Calculated properties

formula  symmetry  case  measured  theory  remark  result
half-Heusler VRuSb  F-43m  compare: mixture  -  PBEsol  -  volume calculated with the PBEsol functional 17.75 Å³ per atom; E_f (PBEsol) -0.204 eV per atom
DyAgSe₂  I4₁md  -  -  r2SCANh  -  average volume per atom 24.6 Å³ per atom
CaCu₂O₄  I4₁/a  temperature: 300  -  HSE06  -  BTE-calculated κ_latt in the direction of easiest heat flow at 300 K (DFT-HSE06) 18.65 W/mK; average lattice thermal conductivity without isotope scattering at 300 K from the Boltzmann transport equation using HSE06 14.92 W/mK; fractional four-phonon scattering rate Γ_4/Γ_tot of heat-carrying phonons at 300 K from the HSE06 Boltzmann transport equation (BTE) 4.0 %; MFP below which phonons contribute 50% of κ_lat at 300 K (HSE06, BTE) 54.1 nm; a-axis lattice thermal conductivity at 300 K (BTE, HSE06) 12.80 W/mK; bb component of the lattice thermal conductivity tensor at 300 K (BTE with HSE06 force constants) 12.80 W/mK
vysotskite (PdS)  P4₂/m  (111) surface plane  -  r2SCAN  may be polar  surface formation energy 0.97 J/m^2
Ca₂Ga₂O₅  Ima2  -  -  HSE06  -  theoretical energy gap 4.02 eV
Mn₂Fe₃Al₄  P-3m1  -  -  r2SCAN  -  average volume per atom 13.1 Å³ per atom
LaPd₂Te₂  Pnma  -  -  r2SCAN  -  formation enthalpy -1.05 eV per atom
NaScSi₂O₆ pyroxene  -  -  -  r2SCAN  -  theoretical direct gap E_g^dir 5.81 eV
MgTe₂O₅  Pbcn  -  -  r2SCANh  -  theoretical energy gap 3.38 eV
SrCuZnF₇  P2₁/c  -  -  r2SCAN+U  without scattering by spins  a-axis lattice thermal conductivity κ_lat at 300 K (r2SCAN+U, phonon BTE) 1.16 W/mK; b-axis κ_L at 300 K from the phonon BTE with r2SCAN+U 1.30 W/mK; c-axis lattice thermal conductivity at 300 K from the Boltzmann transport equation with r2SCAN+U 1.47 W/mK; largest eigenvalue of κ_lat (r2SCAN+U, phonon BTE, T = 300 K) 1.48 W/mK; directionally averaged isotopically pure lattice thermal conductivity κ_lat at 300 K from the Boltzmann transport equation with r²SCAN+U 1.31 W/mK
Ho₅CuS₄  I4/m  -  -  r2SCAN  -  formation enthalpy -1.86 eV per atom
AuAlTe₂  I-42d  -  -  HSE06  -  HSE06 conduction-band complexity factor 0.9; m_e* (HSE06, lightest direction) 0.09 m0; largest principal electron effective mass (HSE06) 0.10 m0; smallest HSE06 direct gap between the first and second conduction bands near the band edge 1.07 eV; assured HSE06 conduction-band complexity factor 0.9; assured DOS mass m_d* for electrons from HSE06 0.09 m0
rock-salt ScC  -  -  -  r2SCAN  -  G-modulus 77 GPa; Young's modulus E 198 GPa
alpha-SrSiO₃  -  -  -  r2SCAN  -  r2SCAN phonon thermal conductivity κ_ph in the direction of best heat conduction at 300 K 3.72 W/mK
smithsonite (ZnCO3)  R-3c  -  bulk modulus = 124 GPa  r2SCAN+rVV10  -  compression modulus 142 GPa
NbTe4  P4/mcc  -  -  r2SCAN+rVV10, from the optical spectrum  -  plasma frequency of the Drude term 2.37 eV